Calculated properties

We ran GAM on InGa3P2As2 (Cm) and found that its calculated smallest valence-to-conduction band gap at the same k-point is 0.592 eV.